DFT results

[HSE06] (110)-oriented FeCo₅Ga₄ surface [P4/mmm], 4.0 Å thick layer (remark: doubtful: it includes the strain energy of another functional's geometry): surface energy per unit area = 1.18 J m-2
[PBEsol] Ge2Te3 [R-3m], (11-20) surface, 10.1 Å film: surface energy per unit area = 0.40 J m-2
[HSE06] EuCrO3 [Pnma], (100) surface, 8.1 Å film (remark: not the ground state; doubtful: it includes the strain energy of another functional's geometry): surface energy per unit area = 1.48 J m-2
[rev-vdW-DF2] (001)-oriented LaPd₄Sn₂ surface [P4₂/mnm], 10.6 Å thick layer (remark: doubtful: it includes the strain energy of another functional's geometry): surface energy per unit area = 1.36 J m-2
[PBEsol] (112̄0)-oriented Rb₂RhF₆ surface [P3̄m1], 5.9 Å thick layer: surface energy per unit area = 0.30 J m-2
[r2SCAN] (101̄0)-oriented Pb₅CdS₆ surface [P3̄m1], 3.6 Å thick layer: surface energy per unit area = 0.45 J m-2
[PET-MAD-S 1.6 (machine-learned potential)] Ti6CuGa2 [P-62m], (10-10) surface, 18.8 Å film: surface energy per unit area = 2.21 J m-2
[HSE06] (100)-oriented YbFe₂Ge₂ surface [I4/mmm], 5.8 Å thick layer (remark: doubtful: it includes the strain energy of another functional's geometry): surface energy per unit area = 1.19 J m-2